GGA-PBEsol predicts that a neutral Si-site vacancy in tetragonal NiSi2 (nickel disilicide) (I4/mmm) (24-atom supercell at -0.75% equibiaxial strain parallel to (001), Ni-rich growth conditions) has a formation enthalpy of 0.32 eV.